the gas-phase ligand exchange Rh(CH2CHCH2)(CO)2 + GeH4 → RhH(CO)2 + GeH3CH2CHCH2 / transition-state theory with Eckart tunneling on ωB97M-V//ωB97X-D3(BJ) (remark: not checked against measurements) / base-10 logarithm of the limiting high-pressure rate constant k_∞ in cm³ molecule⁻¹ s⁻¹ at 100 °C -23.8 / base-10 logarithm of the limiting high-pressure rate constant k_∞ in cm³ molecule⁻¹ s⁻¹ at 200 °C -21.3 / base-10 logarithm of the limiting high-pressure rate constant k_∞ in cm³ molecule⁻¹ s⁻¹ at 300 °C -20.0 / base-10 logarithm of the limiting high-pressure rate constant k_∞ in cm³ molecule⁻¹ s⁻¹ at 400 °C -19.0